DFT results

Crystal & Space group & Case & Method & Near-Fermi-level density of states (DOS, window half-width ≈ 0.4 eV) [states/eV per atom] \\
\hline
Cr3Si-type Mo₃Al & - & palladium incorporated on the aluminum sublattice, 1 in every 8 substituted & PBEsol & 0.514 \\
cubic TiNi₄Cu & F4̄3m & silver incorporated on the copper sublattice, 1 in every 4 substituted & HSE06 & 0.433 \\